Calculated properties

formula, space group, system, method, remark, result
the reaction CO2* → CO* + O* on Si-terminated NiSi2(111), -, -, RPBE//rev-vdW-DF2, "the reactant is unbound in this method, so this means little", Ea from the adsorbed reactant 0.49 eV
beta-gallium oxide, C2/m, "C interstitial, charge +4, Cs symmetry, local vibrational mode: the 3rd highest of 4 found about its light atoms, mostly of atoms other than the defect's C", r²SCAN, further local modes may be missing, mode kinetic energy fraction on O at 1.30 Å from the defect's C 0.35; fraction of the mode's kinetic energy on an O atom 1.29 Å from the defect's C (larger fraction of 2 such atoms) 0.34; KE(O)/KE(mode) for O at 1.29 Å from defect C (lower ratio of 2 such atoms) 0.31
first transition state in the aqueous cleavage of the Si-O bond of Si(OSiH3)2(CH3)-OSiH3 (a cluster model of a low-k organosilicate) by H2F3⁻, -, "3 further explicit waters, etchant at 1 mol/L, associative path; at this point: Si-F forms", B3LYP-D4/C-PCM, -, Si–O(leaving group) distance 1.653 angstrom; imag. freq. (abs. value) 110 cm-1; d(Si–F) of the forming bond 2.204 angstrom; entering group–reaction centre–leaving group angle 79 degrees
cubic perovskite strontium titanate, -, substitutional P impurity at the O site, r2SCAN with HSE06 band edges, such peaks were too low in GaN; this method missed its lab check on levels, luminescence peak if a centre of charge -1 captures a hole radiatively 1.54 eV
the reaction cyclo[C(CC)CCC(CH2)CHCH]* + O* → cyclo[C(CC)CCC(CH)CHCH]* + OH* on Ru(10-15), -, -, harmonic transition-state theory on r2SCAN+rVV10//rev-vdW-DF2, the same calculation in rev-vdW-DF2 missed its lab check on barriers, "log10 k_fwd (s⁻¹ per site, unit coverages) at 200 °C -7.8; log10 k_fwd (s⁻¹ per site, unit coverages) at 300 °C -4.2; log10 k_fwd (s⁻¹ per site, unit coverages) at 400 °C -1.6; common logarithm of the rate constant of the back reaction in s⁻¹ per site, at 300 °C and unit coverages 0.9"
titanium trialuminide (Al3Ti), I4/mmm, "substitutional Si impurity at the Al site, D0_22-ordered, aluminum site at Wyckoff 2b", r2SCAN + defect scattering theory, not checked against measurements, "Δρ0,avg/c in the dilute limit 2.01 μΩ cm per at.%; dρ_0,a/dc (c → 0) 2.00 μΩ cm per at.%; out-of-plane (c-axis) residual resistivity per at.%, dilute limit 2.03 μΩ cm per at.%"
breakup of surface-bound RhCl(PF3) into adsorbed RhCl and PF3 fragments on the (111) face of rhodium already carrying 2.0 CN per square nanometer, -, supercell area of 1.01 nm², rev-vdW-DF2, this method puts whole depositions too far uphill, reaction energy with each species adsorbed separately -0.41 eV
AlN(10-10) (clean surface), -, "etch step HCl(g) → Cl (on 1 Al) + H (on 1 N) (HCl splitting its H-Cl bond, starting over Al and N), cell area 0.93 nm²", r2SCAN+rVV10, charges from the smooth valence density, total Bader charge of the gas-derived atoms in the adsorbed product state -0.37 e